Calculated properties

Q: What does HSEsol give for a (100) film of NbNi8 (about 11 Å thick ({110} on the underlying cubic axes)) (remark: doubtful)?
A: The WF is 4.46 eV.

Task: estimate the HSE result for a zinc atom occupying a copper lattice site in NiCu₂AsS₄ in I-42m (substituted fraction x = 1/8).
Answer: DOS near E_F (about ±0.4 eV) 0.334 states/eV per atom

Q: What does HSE give for a lead atom occupying an arsenic lattice site in Pt₅NiAs (platinum nickel arsenide) in Pmmm (substituted fraction x = 1/4)?
A: The M_tot per cell is 0.000 μ_B.

Q: What does AM05 give for Ni2CuAl in I-4m2?
A: The DOS near E_F (about ±0.4 eV) is 0.728 states/eV per atom.

Task: estimate the WC result for CrZrTaC₃ (chromium zirconium tantalum carbide) in Imm2 (remark: doubtful: it includes the strain energy of another functional's geometry).
Answer: E_form -0.47 eV/atom

Task: estimate the HSE result for the (010) intermetallic TiCu₂ surface in Cmcm (film 9.0 angstroms in thickness) (remark: doubtful: it includes the strain energy of another functional's geometry).
Answer: surface energy γ 1.85 J/m2

Task: estimate the GGA-PBEsol result for intermetallic Sc₃Co₂Pd in P4/mmm.
Answer: lowest optical-branch frequency at the BZ center (negative for an imaginary mode) 89.59 1/cm

Task: estimate the GGA-PBEsol result for Ba₄PBiO in I4mm.
Answer: lowest optical-branch frequency at the BZ center (negative for an imaginary mode) 22.73 1/cm

Q: What does rVV10 give for a phosphorus atom occupying a sulfur lattice site (site 2 of 5) in Sn₃Ge₂S₅Se₅ in P1 (substituted fraction x = 1/10) (remark: doubtful)?
A: The M_tot per cell is 0.260 μ_B and the maximum site-projected spin moment is 0.083 μ_B.

Q: What does PET-OMat-S+D3(BJ) (machine-learned potential) give for Te substituting for Se in 1T-SnSe2 in P-3m1 (1 in 18)?
A: The substitution energy E_sub is 0.47 eV.

Q: What does OFR2 give for a manganese atom occupying a hafnium lattice site in AlB2-type HfB₂ in P6/mmm (substituted fraction x = 1/8)?
A: The DOS near E_F (about ±0.4 eV) is 0.129 states/eV per atom, the M_tot per cell is 3.337 μ_B and the maximum site-projected spin moment is 3.327 μ_B.

Task: estimate the GGA-PBEsol result for Al7InB2N4As6 in Pm.
Answer: mean In NN distance 2.559 Å and mean Al NN distance 2.073 Å

Task: estimate the vdW-DF2 result for the (11-20) Zr₄AsN₂S surface in P-6m2 (film 6.8 angstroms in thickness).
Answer: DOS near E_F (about ±0.2 eV) 0.584 states/eV per atom

Q: What does PET-OMat-S (machine-learned potential) give for a neutral Cu interstitial in Zr2TiS6 in P-3m1 (36-atom cell, from the pure elements) (remark: doubtful: it includes the strain energy of another functional's geometry)?
A: The formation enthalpy is -0.02 eV.

Task: estimate the vdW-DF-C09 result for the (101) surface of Nb4CoAs in P4/mcc (7.8 Å film).
Answer: WF 3.84 eV

Q: What does r²SCAN give for the (11-20) intermetallic BaLa₂Co surface in P-3m1 (film 8.1 angstroms in thickness)?
A: The surface energy γ is 0.66 J/m2.

Q: What does PBEsol+DMFT give for an iron atom occupying a cobalt lattice site in double perovskite CoSr₂TeO₆ (substituted fraction x = 1/4)?
A: The maximum long-time d-shell magnetic moment in the paramagnetic phase is 3.791 μ_B and the largest instantaneous d-shell moment m_inst is 3.819 μ_B.

Q: What does TM give for the (010) surface of ZnTiO3 in P-1 (9.7 Å film) (remark: doubtful: it includes the strain energy of another functional's geometry)?
A: The surface energy γ is 0.65 J/m2.

Task: estimate the r²SCAN result for the (001) intermetallic HfTi₅Ga₆ surface in Immm (film 11.9 angstroms in thickness).
Answer: ⟨d_NN⟩ 2.776 Å, distance between the top and bottom atomic planes of the slab 10.12 Å and separation of the closest pair of atoms 2.735 Å

Task: estimate the HSE result for a neutral nitrogen vacancy in Zr₆N₂O in Pnnm (supercell size: 36 atoms, reference: pure elements) (remark: doubtful: it includes the strain energy of another functional's geometry).
Answer: formation enthalpy 3.54 eV

Task: estimate the PBEsol+DMFT result for the (100) intermetallic MoCr₃Rh₄ surface in I4/mmm (film 3.7 angstroms in thickness) (remark: not the ground state).
Answer: maximum long-time d-shell magnetic moment in the paramagnetic phase 3.804 μ_B and largest instantaneous d-shell moment m_inst 3.994 μ_B

Task: estimate the r²SCAN result for Zr₂N₂Se in P6₃/mmc.
Answer: theoretical band gap E_g 0.67 eV

Q: What does mBEEF give for the (101) intermetallic Ca₄PtAu surface in P4/mmm (film 8.1 angstroms in thickness) (remark: doubtful: it includes the strain energy of another functional's geometry)?
A: The surface energy γ is 0.45 J/m2.

Q: What does HSE give for the (110) intermetallic Ca₃ZrPd₄ surface in P4/mmm (film 4.8 angstroms in thickness)?
A: The WF is 2.97 eV.

Q: What does r²SCAN give for a neutral indium vacancy (site 1 of 3) in intermetallic SrPd₆In₆ in C2/m (periodic cell with 26 atoms)?
A: The mean outward NN displacement Δr around the defect is -0.030 Å and the maximum host-atom displacement is 1.677 Å.

Task: estimate the r²SCAN result for Mg₂Rh₃Ge₂ (magnesium rhodium germanide) in R-3m.
Answer: cell parameter a 4.261 Å, length of lattice vector c 20.96 Å, mass density 7.596 g/cc, ⟨d_NN⟩ 2.575 Å and separation of the closest pair of atoms 2.473 Å

Task: estimate the GGA-PBEsol result for an oxygen atom occupying a nitrogen lattice site (site 2 of 3) in VTi₃CN₃ in R3m (substituted fraction x = 1/12).
Answer: DOS near E_F (about ±0.4 eV) 0.399 states/eV per atom

Q: What does GGA-PBEsol give for Sn substituting for Te in PtTe2 in P-3m1 (5.56% Sn)?
A: The DOS near E_F (about ±0.4 eV) is 0.352 states/eV per atom.

Task: estimate the HSE result for the (100) surface of La₂Sc₂Bi₂P (lanthanum scandium bismuth phosphide) in I4/mmm (film 12.1 angstroms in thickness).
Answer: theoretical band gap E_g 0.00 eV

Q: What does r²SCAN+D3(BJ)-ATM give for YZr5In6 in Immm?
A: The theoretical band gap E_g is 0.00 eV.

Q: What does r²SCAN+rVV10 give for a neutral nickel vacancy in Ga₂Cu₂NiPdZr₂ in P-4m2 (periodic cell with 32 atoms)?
A: The DOS near E_F (about ±0.4 eV) is 0.423 states/eV per atom.

Task: estimate the r²SCAN+D3(BJ)-ATM result for an antimony atom occupying a selenium lattice site (4-fold site) in CaY₂Se₄ (calcium yttrium selenide) in P2/m (substituted fraction x = 1/16).
Answer: theoretical maximum gap around the Fermi energy 0.234 eV and theoretical energy gap between occupied and unoccupied states 0.234 eV